gas-phase dissociative electron attachment e⁻ + MoO(Me-amd) → MoO + Me-amd⁻, Me-amd: N,N'-dimethylacetamidinato; r2SCAN-D4//ωB97X-D3(BJ) (remark: not checked against measurements); thermochemical threshold at 0 K 2.82 eV
the gas-phase dissociative ionization e⁻ + Si(NH2)(NMe2) → Si(NH2) + NMe2⁺ + 2 e⁻; ωB97M-V//ωB97X-D3(BJ) (remark: not checked against measurements; a ground state's spin is unsure; the ion is taken intact, though it has a lower isomer); thermochemical threshold at 0 K 12.60 eV